formula; case; functional; remark; segregation energy ΔE_seg (zero for Y at the film centre, negative = more stable) [eV per Y]
a free-standing (-111) film of 6 cation layers cut from monoclinic (P21/c) HfO2; bare, doped with 1 Y for Hf and 1 interstitial H per 44 Å² cell, dopants in the outermost cation layer; one-shot HSE06 on r2SCAN+rVV10 orbitals and geometries; the same calculation in r2SCAN+rVV10 missed its lab check; -1.943
free-standing (100) slab of polar orthorhombic (Pca21) Hf₀.₅Zr₀.₅O₂ with 6 cation layers; polar axis c, Hf and Zr in alternate planes, 1×2 cell, bare, doped with 2 Y for Hf and 1 O vacancy per 51 Å² cell, dopants in the outermost cation layer at the face with the lower vacuum level before doping; one-shot HSE06 on r2SCAN+rVV10 orbitals and geometries; "the same calculation in r2SCAN+rVV10 missed its lab check; the doped film is only metastable; the doped film is only metastable with the dopants in the middle"; -0.378